Compound & Case & Method & Computed E$_{gap}$ [eV] \\
\hline
Se$_4$SnZr & atomically thin sheet, both in-plane lattice constants changed by -0.75% & r2SCAN & 0.0 \\